Simulation summary

r2SCAN run on RuCuAl3 [I4mm, no. 107] finished: lattice parameter a = 3.122 Å, lattice parameter c = 13.87 Å, density = 6.032 g cm⁻³, mean nearest-neighbour distance = 2.555 Å, shortest interatomic distance = 2.538 Å
r2SCAN run on Ca2InGaN2 [P4mm] finished: lattice parameter a = 3.610 Å, lattice parameter c = 7.871 Å, density = 4.737 g cm⁻³, mean nearest-neighbour distance = 2.105 Å, average distance between each N atom and its closest neighbour = 1.961 Å